Computed values

When monoclinic Cs3Ca3SeI8 (space group Cm) (far pair) is calculated with HSE06, the theoretical maximum gap around the Fermi energy is 2.664 eV, the theoretical HOMO-LUMO gap is 1.641 eV, the net spin magnetisation per cell is 2 μB and the maximum local spin moment is 0.737 μB.